Computed values

When a Si atom (bonded to 1 N at 1.61 Å and 3 O at 1.62 to 1.83 Å; 1.7 Å from the defect's centre; 1.5 Å into the amorphous SiO2 from the interface) at an O vacancy (charge 0; 1.4 Å into the amorphous SiO2 from the interface) in a stack of layer of SiO2 on top of Si3N4 is calculated with r²SCAN ΔSCF on HSE06 geometries (remark: atoms' shifts narrowly missed their lab check; one small model of the interface; atoms move off their sites; the frozen core made Si's shifts 12% too large in test molecules; includes this model's interface dipole), the Si 2p core-level shift with respect to the mean binding energy in the interior of a-Si3N4 without the defect is 0.79 eV.
When [CrO(O2)2(OH)]- (solvent: water) (roughly pentagonal pyramidal, singlet, ligand bound by 4 O; ligand, in any protonation state: peroxide) is calculated with B3LYP-D4/C-PCM with no outer waters, the shortest bond length d(Cr–O) between the Cr centre and the ligand is 1.826 Å, the longest bond length from Cr to the ligand's O is 1.851 Å, the chromium–oxo bond distance is 1.548 Å and the bond distance between chromium and the hydroxyl oxygen is 1.870 Å.
We ran rev-vdW-DF2 on CHNH adsorbed on the Al-terminated θ-CuAl2(001) surface (remark: this method missed its lab check) and found that its formation energy E_f with respect to gaseous CH4, NH3 and H2 is 0.84 eV.
We ran HSE06 on r²SCAN geometries on a Ga atom (bonded to 4 O; 3.68 Å from the defect) at an O vacancy holding one H (charge -1; as H on metal; the missing O was bonded to 3 In; nearest metals In at 1.4 Å, In at 2.1 Å, In at 2.3 Å, Zn at 2.9 Å and Zn at 3.3 Å) in amorphous multicomponent oxide with In, Ga and Zn cations in a mole ratio of 4:2:3 (remark: such values missed their lab check; a learned potential made the glass; it may ionize in a larger cell; metals trap two of the electrons, and in HSE06 such forms are almost never as stable as charge +1; the sign means little, as η is near 1) and found that its gallium-71 quadrupolar coupling C_Q is 16.4 MHz.
When lone chromium atom on a free-standing one-layer 1T-HfSe2 membrane with two Se vacancies, one in each face and as near each other as possible is calculated with RPBE on r²SCAN+rVV10 geometries (remark: not checked against measurements; the empty opening is metastable; assumes that the spin changes freely), the activation energy for penetration of the sheet from the site where it lands is 1.17 eV.
When Te-doped polar orthorhombic Hf0.5Zr0.5O2 (Pca2₁) with Te on 12.5% of cation sites (zero stress, one Hf14Zr14Te4O64 SQS supercell, coherent switching path through the t-phase) is calculated with r²SCAN+rVV10 (remark: the tetragonal structure is distorted), the mean anion–cation relative displacement is 0.532 Å and the effective anion charge averaged over the switching path is -1.76 e.
We ran HSE06 on r²SCAN geometries on an In atom (with a share of the trapped electrons; neighbours O at 2.16, 2.18 and 2.32 Å; H at 2.12 Å; nearest metal Zn at 2.63 Å; 1.94 Å from the defect) at an O vacancy holding one H (charge -1; as H on metal; the missing O was bonded to 2 In and 1 Zn; nearest metals In at 1.9 Å, Zn at 2.2 Å, In at 2.2 Å, Ga at 3.3 Å and Ga at 3.6 Å) in amorphous-phase InGaZnO4 (remark: such values missed their lab check, which had only other elements; a learned potential made the glass; it may ionize in a larger cell; metals trap two of the electrons, and in HSE06 such forms are almost never as stable as charge +1; includes a lasting rearrangement of the glass) and found that its ¹¹⁵In nuclear quadrupole coupling constant (C_Q) is -398 MHz and its quadrupolar asymmetry is 0.69.
When nitrogen incorporated on the oxygen sublattice in alpha-aluminium oxide is calculated with r2SCAN meta-GGA (remark: the spin is unsure; this charge state isn't settled), the μ_N in the PAW sphere at defect charge state q = +4 is 0.46 μ_B, the μ_N in the PAW sphere at defect charge state q = +1 is 1.04 μ_B and the μ_N in the PAW sphere at defect charge state q = 0 is 0.54 μ_B.
When the gas-phase dissociative ionization e⁻ + SnCl2(NH2) → SnCl(NH2)⁺ + Cl + 2 e⁻ is calculated with ωB97M-V//ωB97X-D3(BJ) (remark: not checked against measurements), the thermochemical threshold at 0 K is 10.96 eV.
We ran ωB97M-V//ωB97X-D3(BJ) on gaseous RuCp(SiH3)(CO) (name: carbonyl(cyclopentadienyl)(silyl)ruthenium) and found that its energy change on structural relaxation of the cation after vertical ionization is -0.75 eV and its energy of the relaxed, rearranged anion relative to the anion at the neutral geometry is -0.80 eV.
When the O2/Ir(111) adsorption system is calculated with rev-vdW-DF2, the zero-point energy change on adsorption (ΔZPE) is 0.05 eV, the q_Bader(ads) is -0.66 e, the adsorption-induced work function shift Δφ for a surface area of 1.03 nm² per adsorbate is 0.18 eV and the wavenumber of the stiffest harmonic adsorbate mode is 713 cm-1.
When the gas-phase reaction Al(CH3CH(CH2)CH3)2I → Al(CH3CH(CH2)CH3)2 + I is calculated with a collision-limit estimate on CCSD(T)//PBE0-D3(BJ) with Lindemann falloff (remark: not checked against measurements), the log10 of an upper bound on the rate constant in s⁻¹ at 300 °C, in 100 Pa of N2 is -16.9.
We ran r2SCAN meta-GGA on an O atom (bonded to 1 In and 3 Ga; 3.73 Å from the defect) at an O vacancy (charge 0; the missing O was bonded to 1 In and 2 Ga; nearest metals In at 1.6 Å, Ga at 1.7 Å, Ga at 2.1 Å, Ga at 3.5 Å and Ga at 3.7 Å) in amorphous multicomponent oxide with In, Ga and Zn cations in a mole ratio of 1:2:1 (remark: such values missed their lab check; a learned potential made the glass) and found that its C_Q(¹⁷O) is -2.44 MHz and its quadrupolar asymmetry is 0.67.
When the band of the N-H stretch of weakly hydrogen-bonded NH bonded to two Si (one mode per cell) on amorphous Si3N4 with 4.3 NH2 and 4.3 NH per nm² (1.2 nm² cell) is calculated with rev-vdW-DF2 (remark: not checked against measurements; one small patch, and a learned potential made the glass), the out-of-plane IR intensity per cell is 7.6 km/mol.
When the gas-phase ligand exchange Ru(Me-amd)2(CO)2 + Al(CH3)3 → Ru(Me-amd)(CH3)(CO)2 + Al(Me-amd)(CH3)2 (Me-amd: N,N'-dimethylacetamidinate) is calculated with ωB97M-V//ωB97X-D3(BJ) (remark: not checked against measurements), the TS enthalpy at 298 K relative to separated reactants (singlet pathway, step 1 of 2) is -35.6 kJ/mol.
We ran HSE06 on r²SCAN+rVV10 geometries on ZrO2 in the tetragonal P42/nmc phase with 37.5% cerium substitution on the cation sublattice (zero external stress, random alloy modelled by one Zr20Ce12O64 SQS) (remark: the same calculation in r2SCAN+rVV10 missed its lab check; the antipolar phase is strongly distorted) and found that its energy relative to the antipolar Pbca phase is -32.5 meV per formula unit.
We ran r²SCAN+rVV10 on the reaction Si-C + H2 → Si-H + H-C of one molecule with one Si-C bond in Si40O40N18C10H14 model of amorphous SiOCN with 11 at.% hydrogen (at one 1.83 Å bond picked as typical, with the attacked Si bonded to 1 O, 1 N and 2 C, and the leaving C to 4 Si at angles of 105°, 107° and 117° to the bond, with the molecule beside it, before it reacts) (remark: the glass is a bond-switching model) and found that its net atomic charge on the attacked Si (Bader) is 2.99 e, its Bader charge on the leaving C atom is -2.84 e, its net atomic charge of the molecule's attacking H from Bader analysis is -0.01 e and its Bader charge of the transferred hydrogen is 0.01 e.
When pyrrole adsorbed on clean (110) surface of tungsten (1.13 nm² supercell) is calculated with transition-state theory on r²SCAN+rVV10, the Arrhenius activation energy for molecular desorption (250 °C) is 2.72 eV, the log10 of the prefactor of molecular desorption in s⁻¹ at 250 °C is 18.7, the log10(k_des/s⁻¹) for molecular desorption at 150 °C is -13.8, the log10(k_des/s⁻¹) for molecular desorption at 250 °C is -7.6, the log10(k_des/s⁻¹) for molecular desorption at 350 °C is -3.4 and the log10(k_des/s⁻¹) for molecular desorption at 450 °C is -0.4.
When dissociative electron capture by gaseous COBr to give CO + Br⁻ is calculated with CCSD(T)//ωB97X-D3(BJ) (remark: not checked against measurements), the thermochemical threshold at 0 K is -3.43 eV.
When Mo(CH3C(CH2)(CH3)N)((CH3)3CN) dissociation to Mo((CH3)3CN) + CH3C(CH2)(CH3)N (all species adsorbed on Mo(321)) is calculated with harmonic transition-state theory on RPBE//rev-vdW-DF2, the log10 of the rate constant of the forward reaction in s⁻¹ at 200 °C is -4.2, the log10 of the rate constant of the forward reaction in s⁻¹ at 300 °C is -1.2, the log10 of the rate constant of the forward reaction in s⁻¹ at 400 °C is 0.9 and the base-10 logarithm of the per-site reverse rate constant in s⁻¹ at 300 °C and unit coverages is 1.1.
We ran ωB97M-V/SMD//B3LYP-D4 on the aqueous cleavage of the Si-O bond of Si(CH3)2-O in the ring Si(CH3)2O(SiH2O)2 (a cluster model of a low-k organosilicate) by HF (3 further explicit waters, etchant at 1 mol/L, associative path) (remark: this method missed its lab check) and found that its gas-phase ΔEel part of the activation Gibbs energy at 25 °C is 89.7 kJ/mol, its implicit-solvent correction to the activation free energy at 25 °C is -58.5 kJ/mol, its ZPE correction to the activation free energy at 25 °C is 7.7 kJ/mol, its thermal enthalpy term ΔH‡_therm of the Gibbs energy of activation at 25 °C is -0.2 kJ/mol and its entropy correction (-TΔS) to the Gibbs activation energy at 25 °C is 52.4 kJ/mol.
When carbon incorporated on the sulfur sublattice in 2H-molybdenum(IV) sulfide (P63/mmc) (2H structure, lattice parameters fixed at measured values, net charge 0) is calculated with r2SCAN meta-GGA, the Mo Bader charge (mean of 3 atoms, 2.0 Å from defect centre) is 1.32 e, the Bader effective charge of an individual S atom at a distance of 2.5 Å from the defect center is -0.57 e, the S Bader charge (mean of 6 atoms, 3.2 Å from defect centre) is -0.63 e, the Mo Bader charge (mean of 3 atoms, 3.8 Å from defect centre) is 1.26 e and the S Bader charge (mean of 6 atoms, 4.0 Å from defect centre) is -0.64 e.
When the isolated neutral Be–S diatomic system (lowest-lying state found, central collision (b = 0), energy in the centre-of-mass frame) is calculated with scalar-relativistic PBE0 (remark: not checked against measurements), the minimum interatomic separation R_min in a collision at 1000 eV is 0.2571 Å and the minimum interatomic separation R_min in a collision at 3000 eV is 0.1374 Å.
We ran r²SCAN+rVV10 on the reaction OH(surface) + 1/2 F2(g) → F(surface) + 1/2 O2(g) + 1/2 H2(g) on hydroxyl-terminated monoclinic-phase HfO2(001) carrying 7.6 bridging OH groups per nm², after 1.9 OH groups per nm² were each replaced by one F (1.05 nm² surface cell) (remark: not checked against measurements) and found that its average reaction energy from zero to this coverage is -0.79 eV.